revTPSS run on Rb2SrZn2SeS3 (Cm) (remark: doubtful: it includes the strain energy of another functional's geometry) finished: enthalpy of mixing ΔH_mix from the C2/m end members Rb2SrZn2S4 and Rb2SrZn2Se4 = -2.743 meV/atom
hybrid DFT (HSE06) run on Rb2SrZn2Se3S (Cm) (remark: doubtful: it includes the strain energy of another functional's geometry) finished: enthalpy of mixing ΔH_mix from the C2/m end members Rb2SrZn2S4 and Rb2SrZn2Se4 = 8.884 meV/atom
hybrid DFT (HSE06) run on Rb2SrZn2Se2S2 (Cm) (remark: doubtful: it includes the strain energy of another functional's geometry) finished: enthalpy of mixing ΔH_mix from the C2/m end members Rb2SrZn2S4 and Rb2SrZn2Se4 = 4.753 meV/atom